According to r2SCAN+rVV10, the (010) surface of SrLaPd (Cmcm) has a workfunction of 2.5 eV.
According to r²SCAN, monoclinic Cu₂CdSiSe₃S (Cm, monoclinic) has a G of 27 GPa and a modulus of elasticity in tension of 72 GPa.
At the r²SCAN level, the rhombohedral Sc₂GeSe(101̄4) surface (R3̄m, rhombohedral) shows a workfunction of 4.1 eV.
At the the study of adsorption in HSE06+D4 (starting from r2SCAN's structures) level, the rhombohedral Ti₄CN₃(011̄8) surface (R3̄m, rhombohedral) shows a Cl adsorption energy (HSE06+D4) of -1.71 eV.
At the r²SCAN level, the cubic Zr₆Ru₇Ga₁₇(1 1 0) surface (Fm3̄m, cubic) shows an E_surf of 1.6 J m-2.
At the r²SCAN level, the tetragonal SmPd₂Ga₂(0 0 1) surface (I4/mmm, tetragonal) shows a r2SCAN-calculated hydrogen adsorption energy ΔE_H of -0.43 eV, a DFT-r2SCAN CO adsorption energy of -2.078 eV and an atomic hydrogen adsorption energy minus CO adsorption energy from the r²SCAN meta-GGA of 1.65 eV.
At the r2SCAN+rVV10 level, the orthorhombic Ge₂Te₂Se(1 5 0) surface (Cmc2₁, orthorhombic) shows an E_surf of 0.3 J m-2.
At the the study of a defect (r2SCAN, against HSE06's band edges) level, H in an interstitial position (Hᵢ) in monoclinic YTa₃N₆ (P2₁/m, monoclinic) shows an energy of formation of the defect with the Fermi energy at the gap centre, in the growth limit that favours it of 0.19 eV.
According to the study of adsorption in BEEF-vdW (on RPBE's structures), the AuCu3-type MgPd₃(1 1 1) surface has a BEEF-vdW error estimate for E_ads(O) of 0.26 eV, a σ(E_ads) of OOH from the BEEF-vdW ensemble of 0.36 eV and a σ_BEEF-vdW(ΔE_ads(O) − ΔE_ads(OOH)) of 0.17 eV.
According to r2SCAN+rVV10, the trigonal SrBeSbH(112̄0) surface (P3m1, trigonal) has an E_surf of 0.9 J m-2.
At the r²SCAN level, orthorhombic Fe₁₃Pt₃ (Amm2, orthorhombic) shows a G of 64 GPa and a modulus of elasticity in tension of 173 GPa.
According to r2SCAN+rVV10, hexagonal SrAuSb (P6₃/mmc, hexagonal) has a net spin moment of 0.0 μB per atom.
At the r²SCAN level, the cubic Fe₉Co₇(1 1 0) surface (Pm3̄m, cubic) shows a r2SCAN-calculated oxygen adsorption energy ΔE_O of -1.08 eV, a r2SCAN-calculated nitrogen adsorption energy ΔE_N of -0.84 eV and an E_ads(N) − E_ads(O) (r2SCAN) of 0.236 eV.
At the the study of doping limits (r2SCAN, against HSE06's band edges) level, rhombohedral Cd₂SnO₄ (cadmium stannate) (R3̄, rhombohedral) shows an n-type pinning energy below the CBM of -0.99 eV and a Fermi-level limit for hole doping, measured upward from the top of the valence band of 1.80 eV.
According to r²SCAN, hexagonal FeInO₃ has a maximum local moment m_max of 3.68 μB, a saturation magnetic polarisation J_s of 0.00 T and an energy of the lowest non-ferromagnetic order relative to the ferromagnetic state of -272 meV per magnetic atom.
At the a hydrogen-like model (on r2SCAN+rVV10's band mass) level, interstitial Li in Cu2In2Te3S (C2) (remark: a hydrogen-like estimate) shows a depth of the defect donor level from the conduction band edge (HSE06 hybrid functional) of 0.01 eV and a deepest defect energy level above the VBM or below the CBM, whichever is closer (DFT-HSE06) of 0.01 eV.
According to DD-r2SCANH with spin-orbit coupling, Sb4SiSe8 (F-43m) has a calculated bandgap of 1.0 eV.
According to r²SCAN, orthorhombic Ho₆TlGa₂ (Immm, orthorhombic) has a G of 39 GPa and a modulus of elasticity in tension of 96 GPa.
At the r²SCAN level, the hexagonal ScAlCO(101̄0) surface (P6₃mc, hexagonal) shows an IP of 4.2 eV.
At the r²SCAN level, monoclinic K₂Cu₂ThS₄ (C2/m, monoclinic) shows a crystallographic density D_x of 4.50 g cm⁻³, a decomposition energy ΔE_d (compound minus competing phases) of 1 meV atom⁻¹ and a cohesive energy per atom of 4.45 eV atom⁻¹.
According to RPBE, orthorhombic Ca₂AuGa₅ (Cmcm, orthorhombic) (remark: −0.12 eV on another face) has a ΔE_H (RPBE) of 0.20 eV.
At the r²SCAN level, tetragonal Mg₃Si₂ (P4/mbm, tetragonal) shows a bulk elastic modulus of 64 GPa.
At the LDA level, the cubic HgZn₃Se₄(2 1 0) surface (P4̄3m, cubic) shows an E_surf of 0.6 J m-2.
At the r²SCAN level, orthorhombic LuCuGa₂ (Cmcm, orthorhombic) shows a crystallographic density D_x of 9.33 g cm⁻³, a decomposition energy ΔE_d (compound minus competing phases) of 4 meV atom⁻¹, a cohesive energy per atom of 3.99 eV atom⁻¹ and a total density of states (TDOS) at E_F of 0.35 per eV per atom.
According to r²SCAN, orthorhombic NiCuSnSb (Pmma, orthorhombic) has a net spin moment of 0.0 μB per atom.
According to r²SCAN, the (33-1) surface of KCd11(CN2)12 (C2/m) has a workfunction of 5.3 eV.
At the B3LYP level, cubic GaAl₂₆P₂₇ (F4̄3m, cubic) shows a calculated band gap in the presence of spin-orbit coupling of 2.97 eV, a crystallographic density D_x of 2.35 g cm⁻³ and a decomposition energy ΔE_d (compound minus competing phases) of 1 meV atom⁻¹.
At the r2SCAN+D4 level, trigonal Ge₂Te₃ (P3̄1m, trigonal) shows an interlayer sliding barrier of 1.84 meV/Å^2.
At the r²SCAN level, monoclinic Zr₂Ti₃Si₄ (P2₁/c, monoclinic) shows a crystallographic density D_x of 4.99 g cm⁻³, a decomposition energy ΔE_d (compound minus competing phases) of -76 meV atom⁻¹, a cohesive energy per atom of 5.86 eV atom⁻¹ and a total density of states (TDOS) at E_F of 0.56 per eV per atom.
According to r²SCAN, the tetragonal CaCu₆As₂(0 0 1) surface (P4/mmm, tetragonal) (another termination) has an E_surf of 0.8 J m-2.
At the r²SCAN level, the trigonal Ti₂W(011̄1) surface (P3̄m1, trigonal) shows an adsorption energy of intact H₂O (r²SCAN) of -0.94 eV.
At the r2SCAN+rVV10 level, Na in an interstitial position (Naᵢ) in trigonal Zn₅Te₄Se (P3m1, trigonal) (remark: may include the filling of a band) shows a binding energy E_b of one inserted Na atom of -0.42 eV and a voltage for inserting one sodium atom of -0.42 V.